- low-density a-InGaZnO4 (ρ = 5.53 g/cm³), Ga atom (bonded to 4 O at 1.82 to 1.87 Å), pristine structure from quench run 5: HSE06 on r2SCAN geometries (remark: such values missed their lab check; a learned potential made the glass) ⁷¹Ga quadrupolar coupling constant C_Q 18.7 MHz